Computed values

* Co2CuSi2 in P4/mbm, no. 127, arsenic incorporated on the silicon sublattice, on 1 of 12 sublattice sites: r2SCAN density of states within about 0.4 eV of the Fermi level 0.323 states/eV per atom
* Sc8C4N in R-3m, no. 166, silicon incorporated on the carbon sublattice (site 2 of 2), 25% Si substitution: v2-sregTM (remark: doubtful: the average over energy may be far from the value at the Fermi level itself, and can even change the other way) density of states within about 0.4 eV of the Fermi level 0.618 states/eV per atom